DFT results

* the reaction HCOOH* → HCOO* + H* on Ir(111) precovered with 3.1 acac per nm², 1.61 nm² cell, acac: acetylacetonate: optB88-vdW//rev-vdW-DF2 (remark: the same calculation in rev-vdW-DF2 missed its lab check on clean surfaces' barriers; the layer has a lower arrangement that the search missed; counts from the reactant's rearranged layer; the top may be too high, as its layer is in a higher form than the reactant's; the search may have missed a lower arrangement of the layer; it binds differently on the clean surface; the clean surface's cell may differ in width) ΔE_TS relative to the clean surface (gas-phase reference for both) 0.53 eV
* reaction Ru(EtCp)(dmpd)* → Ru(cyclo[C(CH2CH2)CHCHCHCH])(dmpd)* + H* on Ru(10-11), dmpd: 2,4-dimethylpentadienyl: harmonic transition-state theory on RPBE//rev-vdW-DF2 (remark: an adsorbate's ring lies on the surface, and has nearly left its metal) log10 of the site-normalized backward rate constant in s⁻¹ at unit coverages, 300 °C -17.7